We ran r2SCAN on the lithium mercury hafnium fluoride Li₂HgHfF₈ (I-4) and found that its magnetic moment is 0.00 μ_B/atom.
When the calcium vanadium oxide CaVO₂ (R-3m) is calculated with HSE06, the magnetic moment is 0.00 μ_B/atom.